Calculated properties

* H₂O₂* on Rh(111) at an acac precoverage of 1.9 nm⁻², 1.57 nm² cell, acac: acetylacetonate: rev-vdW-DF2 (remark: this method missed its lab check on clean surfaces; an adsorbed state may be short-lived) chemisorption or physisorption energy (negative if bound) -0.85 eV
* Al(CH₃)₂Cl adsorbed on the mixed aluminum/iridium-terminated (110) face of IrAl already covered with 7.8 chlorine atoms per square nanometer, 1.02 nm² cell: rev-vdW-DF2 (remark: this method missed its lab check on clean surfaces; the surface itself rearranges; the layer rearranges into a higher form than its reference, and a lower one may exist; an adsorbed state may be short-lived; it may split as it lands) chemisorption or physisorption energy (negative if bound) 1.06 eV, ΔΔE_ads vs. clean surface (positive = weaker binding) 2.99 eV
* CH₄ adsorbed on GaN(101̄0) carrying a single NH₂ on every top-layer Ga and a single H on every top-layer N, coverage 1.01 per nm², intact: RPBE-D3//r²SCAN+rVV10 (remark: not checked against measurements) E_slab+ads − E_slab − E_ads,free -0.18 eV
* CoCp2 adsorbed on Si(111), with one Cl on each top Si atom, coverage 0.87 per nm², intact: rev-vdW-DF2//r²SCAN+rVV10 (remark: not checked against measurements; the gap nearly closes, so it's sensitive to the cell and method) E_slab+ads − E_slab − E_ads,free -0.89 eV
* RuF5 adsorbed on Al-terminated RuAl(100) precovered with 11.2 F per nm², 1.07 nm² cell: optB88-vdW//rev-vdW-DF2 (remark: the same calculation in rev-vdW-DF2 missed its lab check on clean surfaces; the surface itself rearranges; the layer rearranges into a higher form than its reference, and a lower one may exist) chemisorption or physisorption energy (negative if bound) -5.51 eV
* pyridine adsorbed on bare Re(0001), coverage 0.95 per nm², intact: r²SCAN+rVV10 (remark: this method missed its lab check) E_slab+ads − E_slab − E_ads,free -2.64 eV
* NH₃ on the (101) face of Al/Cu-terminated θ-CuAl₂: r²SCAN+rVV10//rev-vdW-DF2 (remark: the same calculation in rev-vdW-DF2 missed its lab check) chemisorption or physisorption energy (negative if bound) -1.02 eV
* SiH₃CH₃ on the Si-terminated (112) surface of tetragonal WSi₂ bearing 9.6 CO species per nm², 1.24 nm² cell: RPBE//rev-vdW-DF2 (remark: the same calculation in rev-vdW-DF2 missed its lab check on clean surfaces; the surface itself rearranges; the layer rearranges into a lower form than its reference; the layer has a lower arrangement that the search missed; the search may have missed a lower arrangement of the layer; may include a further rebuilding of the surface; the layer is metastable) chemisorption or physisorption energy (negative if bound) 0.55 eV, ΔΔE_ads vs. clean surface (positive = weaker binding) 0.40 eV
* B2H6 adsorbed on chlorinated monoclinic HfO2(-111), with 2.3 terminal Cl and 6.9 bridging Cl per nm², coverage 0.76 per nm², intact: HSE06-D3//r²SCAN+rVV10 (remark: not checked against measurements) E_slab+ads − E_slab − E_ads,free -0.31 eV
* H2 adsorbed on Si-terminated PtSi(011) (axes b < a < c) precovered with 5.1 CH3 per nm², 1.58 nm² cell: optB88-vdW//rev-vdW-DF2 (remark: the same calculation in rev-vdW-DF2 missed its lab check on clean surfaces) chemisorption or physisorption energy (negative if bound) -0.07 eV
* CH₄ on the Al/Co-terminated (110) surface of CoAl at an initial CH₃ coverage of 7.7 nm⁻², 0.91 nm² cell: RPBE//rev-vdW-DF2 (remark: the same calculation in rev-vdW-DF2 missed its lab check on clean surfaces) chemisorption or physisorption energy (negative if bound) 0.07 eV, ΔΔE_ads vs. clean surface (positive = weaker binding) 0.02 eV
* CH3OH adsorbed on Mo(110) precovered with 12.5 CO per nm², 1.12 nm² cell: RPBE//rev-vdW-DF2 (remark: the same calculation in rev-vdW-DF2 missed its lab check on clean surfaces) chemisorption or physisorption energy (negative if bound) 0.98 eV, ΔΔE_ads vs. clean surface (positive = weaker binding) 1.25 eV